DFT results

derived from Berry phases for the Born charges (r²SCAN+U) predicts that rhombohedral WNpO$_6$ (R$\bar{3}$, No. 148) has a largest principal Born effective charge of W of 11.92 e.